Computed values

## CCHCCHCHCC_ads on ruthenium (10-11)
optB88-vdW//rev-vdW-DF2 results
remark: the same calculation in rev-vdW-DF2 missed its lab check
formation energy referenced to gas-phase CH4 and H2: 6.37 eV